α-oxygen (O), at 3 GPa
functional: LDA
net moment: 1.00 μB/atom